Computed values

At the PBEsol on HSE06 geometries level, Ge on N's site in wurtzite AlN (P63mc) (charge +2, spin 3/2, about C3v symmetry, nucleus: Al with 4 N at 1.86 to 1.90 Å, 4.9 Å from the atom with the most spin, mean of 6 alike) shows a ²⁷Al nuclear quadrupole coupling constant (NQCC) of -3.67 MHz and a N↑ − N↓ in the atom's Voronoi cell of 0.007 electrons.
At the DD-PBE0 on HSE06 geometries level, zinc at the aluminum position (ZnAl) in alpha-alumina (R3̄c) (charge +1, spin 1, about C3 symmetry, nucleus: Al with 6 O at 1.84 to 1.96 Å, 1.9 Å from the atom with the most spin, mean of 3 alike) (remark: the sign means little, as η is near 1) shows a ²⁷Al nuclear quadrupole coupling constant (NQCC) of -2.69 MHz.